With DFT (r2SCAN), we obtain for Cu(Al) in α-Al₂O₃ (spin state with total moment 2 μB for defect charge 0 and 1 μB for defect charge -1) (remark: such barriers missed their lab check, and real ones can be far lower) a classical activation energy for hole capture at charge -1, from the CC diagram of 0.53 eV and a Marcus hole-capture barrier, q = -1 of 0.40 eV.